DFT results

Task: estimate the HSE06 hybrid DFT result for a neutral native arsenic interstitial in AsBiCs2Sr2 [P4mm] (supercell of 24 atoms).
Answer: calculated widest gap near the Fermi level 0.647 eV, calculated gap between filled and empty levels 0.647 eV, net spin moment of the cell 1 μB and largest spin moment on one atom 0.226 μB